Relaxed structures from a DFT study of gaseous Cr(CO)5(NH3); name: amminepentacarbonylchromium

They can include metastable forms and fragments. An ion may have rearranged or come apart. Learned potentials proposed many of the starting structures.

The neutral form of Cr(CO)5(NH3) (5 C, 1 Cr, 3 H, 1 N and 5 O atoms, singlet), relaxed in ωB97X-D3(BJ):
15
pbc="F F F"
Cr -0.152 0.11 -0.259
C -1.828 -0.405 0.485
O -2.854 -0.702 0.895
C -1.034 0.787 -1.74
O -1.582 1.208 -2.66
C -0.025 -1.58 -1.125
O 0.032 -2.582 -1.678
C 1.51 0.624 -1.035
O 2.487 0.947 -1.537
C -0.294 1.813 0.582
O -0.404 2.853 1.05
N 0.901 -0.671 1.526
H 1.148 -1.65 1.431
H 1.762 -0.164 1.705
H 0.332 -0.589 2.362

The cation of Cr(CO)5(NH3) (5 C, 1 Cr, 3 H, 1 N and 5 O atoms, charge +1, doublet), relaxed in ωB97X-D3(BJ):
15
pbc="F F F"
Cr -0.146 0.109 -0.259
C -1.861 -0.523 0.491
O -2.847 -0.899 0.896
C -1.109 0.825 -1.836
O -1.658 1.233 -2.733
C -0.061 -1.675 -1.111
O -0.031 -2.696 -1.595
C 1.574 0.729 -1.014
O 2.551 1.103 -1.441
C -0.223 1.893 0.588
O -0.257 2.924 1.05
N 0.884 -0.655 1.494
H 0.978 -1.668 1.507
H 1.823 -0.283 1.616
H 0.382 -0.416 2.347

The anion of Cr(CO)5(NH3) (5 C, 1 Cr, 3 H, 1 N and 5 O atoms, charge -1, doublet), relaxed in ωB97X-D3(BJ):
15
pbc="F F F"
Cr -0.37 0.222 -0.514
C -1.974 -0.058 0.422
O -2.98 -0.218 0.975
C -1.164 0.92 -1.989
O -1.673 1.369 -2.935
C -0.419 -1.562 -1.097
O -0.456 -2.658 -1.476
C 1.381 0.37 -1.171
O 2.456 0.472 -1.594
C -0.152 1.857 0.38
O -0.023 2.878 0.916
N 1.387 -1.06 2.287
H 1.979 -1.362 1.518
H 0.444 -1.105 1.901
H 1.565 -0.063 2.376
